Mo(CH₃)F₅* + H* → MoF₅* + CH₄* step on the (111) surface of Mo | rev-vdW-DF2 (remark: a much lower path may exist; further bonds break past the saddle) | d(Mo–C) at the transition state for the bond being cleaved 2.24 angstrom | d_TS(C-H), forming bond 1.66 angstrom | modulus of the imaginary harmonic frequency of the transition structure on a rigid slab 363 cm^-1 | transition-state net Bader charge of the adsorbate -1.99 e | ZPVE correction to the forward barrier height 0.05 eV